Task: estimate the RPBE-D3//r²SCAN+rVV10 result for HF on α-cristobalite SiO2 (101) with 4.9 Cl per square nanometre (coverage 0.61 per nm², intact) (remark: not checked against measurements).
Answer: adsorption energy (negative if bound) -0.15 eV

Task: estimate the LAK on r²SCAN geometries result for an O atom (bonded to 3 In and 1 Ga; 2.91 Å from the defect) at an O vacancy (charge +2; the missing O was bonded to 2 In and 2 Zn; nearest metals In at 2.2 Å, In at 2.4 Å, Zn at 2.7 Å, Zn at 2.9 Å and Zn at 3.1 Å) in amorphous InGaZnO4 (cooled at 270 K/ps) (remark: such values missed their lab check; a learned potential made the glass).
Answer: quadrupole coupling C_Q of ¹⁷O -2.80 MHz